DFT-r2SCAN predicts that a (101)-oriented layered perovskite Li2La2Ti3O10 surface (top layer half a layer of O, then La, from the bulk band edges) has an IP of 5.67 eV.
DFT-r2SCAN gives a (001)-oriented Al2 Y3 Zn3 surface in Cmcm (top layer YZn, then Y) an E_vac − EF of 3.11 eV.
r²SCAN with HSE06 band edges predicts that C_Hf in monoclinic HfO2 in P21/c has a no. of unpaired electrons for defect charge +3 of 1, a no. of unpaired electrons for defect charge +2 of 0.00, a no. of unpaired electrons for defect charge +1 of 1, a no. of unpaired electrons for defect charge 0 of 0.00, a no. of unpaired electrons for defect charge -2 of 0.00 and a no. of unpaired electrons for defect charge -4 of 0.00.
DFT-r2SCAN predicts that the (103) surface of U2O2Te in I4/mmm (ending in O over U) has an E_vac − EF of 2.76 eV.